| compound | symmetry | functional | remark | formation energy [eV/atom] |
|---|---|---|---|---|
| trigonal BiNi8CuSn2 | P3m1, #156 | HSE06 | doubtful: it includes the strain energy of another functional's geometry | -0.03 |
| rhombohedral Sb3S4 | R-3m, #166 | vdW-DF3-opt2 | - | -0.26 |
| orthorhombic Au4AlGa | Pmc21, #26 | r2SCAN+SOC | doubtful: it includes the strain energy of another functional's geometry | -0.22 |
| monoclinic TaMoW4 | C2/m, #12 | r2SCAN | - | -0.07 |